Calculated properties

Formula & Symmetry & Case & Functional & Remark & Result \\
\hline
potassium platinum gold oxide K$_{5}$PtAuO$_{2}$ & P4/mmm & neutral H in an interstitial position (H$_{\mathrm{i}}$), 36-atom host supercell, chemical potentials taken from the elemental phases & r2SCAN+D3(BJ) & - & E$_{f}$ -0.09 eV \\
RuRhPt6 & P4/mmm & neutral Ru vacancy, 32-atom cell, from the pure elements & r2SCAN+SOC & doubtful: it includes the strain energy of another functional's geometry & E$_{f}$ 0.34 eV \\
Ta$_{2}$Si$_{3}$C$_{5}$ & Cm & - & r²SCAN & - & mean atomic volume 11.8 A^3/atom \\
rubidium sodium thorium oxide Rb$_{2}$Na$_{2}$ThO$_{4}$ & C2/m & neutral O vacancy (V$_{\mathrm{O}}$) (3-fold site), 27-atom host supercell, chemical potentials taken from the elemental phases & mBEEF & doubtful: it includes the strain energy of another functional's geometry & E$_{f}$ 5.94 eV \\
monoclinic Ga$_{2}$S$_{3}$ & Cc & Ga-site Ge (Ge$_{\mathrm{Ga}}$) (site 2 of 2), 1 in every 12 substituted & PET-OMat-S+D3(BJ) (machine-learned potential) & - & substitution energy E$_{sub}$ 1.48 eV \\
PbGeI$_{4}$ & C2/m & - & r2SCAN+rVV10 & - & lattice parameter along the a axis 14.22 Å; cell parameter along the b axis 4.364 Å; unit-cell edge length c 7.689 Å; crystallographic density D$_{x}$ 5.579 g/cm3; average distance from each atom to its closest neighbor 3.059 Å; β angle of the conventional unit cell 100.7 deg \\
Ca-Ag-Ga compound CaAg$_{3}$Ga$_{3}$ & P2$_{1}$/m & - & GGA-PBEsol & - & mean atomic volume 18.3 A^3/atom \\
cesium manganese indium chloride CsMnInCl$_{6}$ & P312 & (11$\bar{2}$0) slab, t$_{film}$ = 6.5 Å & HSE & - & valence band maximum below the vacuum level 7.69 eV \\
beryllium zinc telluride BeZnTe$_{2}$ & P3m1 & neutral Te self-interstitial (Te$_{\mathrm{i}}$), 36-atom host supercell, chemical potentials taken from the elemental phases & r2SCAN+D4 & - & E$_{f}$ 2.89 eV \\
Sr-Rh-Sn compound SrRhSn & P4/nmm & (100) slab, t$_{film}$ = 11.2 Å & HSEsol & - & N(E) within ~0.2 eV of E$_{F}$ 0.373 states/eV per atom \\
ordered Sn$_{0.1}$Ge$_{0.9}$ & Cm & Ge-site In (In$_{\mathrm{Ge}}$) (site 4 of 5), 1 in every 27 substituted & GFN1-xTB (tight binding) & - & N(E) within ~0.4 eV of E$_{F}$ 0.170 states/eV per atom \\
SmAu2Si2(100) surface & I4/mmm, #139 & 4.3 Å thick film & HSE12s & - & calculated E$_{g}$ 0.00 eV \\
lead tin telluride Pb$_{5}$SnTe$_{6}$ & C2/m & (010) slab, t$_{film}$ = 13.6 Å & HSE & - & valence band maximum below the vacuum level 4.78 eV \\
La-Zn-Al compound La$_{2}$Zn$_{3}$Al$_{6}$ & P31m & - & HSE & - & N(E) within ~0.4 eV of E$_{F}$ 0.237 states/eV per atom \\
Mn-Co-Pt-Ga compound MnCoPtGa & F$\bar{4}$3m & - & LDA & doubtful: it includes the strain energy of another functional's geometry & formation enthalpy -0.26 eV atom⁻¹ \\
Cr-Pd-Cu compound CrPd$_{3}$Cu$_{3}$ & P6$_{3}$/m & - & r²SCAN & not the ground state & N(E) within ~0.4 eV of E$_{F}$ 0.692 states/eV per atom; spin polarisation of the electronic states near the Fermi level 44.76 %; G$_{Hill}$ 46.55 GPa; Young's modulus (Voigt–Reuss–Hill average) 127.1 GPa; single-crystal elastic constant C11 236.4 GPa; single-crystal elastic constant C12 139.3 GPa \\